First-principles data

| Crystal | Space group | Theory | Result |
|---|---|---|---|
| rhombohedral La₇IrO₁₂ | #148 | DFT-HSE06 | total magnetic moment per atom 0.00 μB per atom |
| Al2VO4 | P4122 | r²SCAN+U | maximum local moment m_max 2.13 μ_B; magnetisation μ0M 0.00 T; min(E_non-FM) − EFM -238 meV per magnetic atom |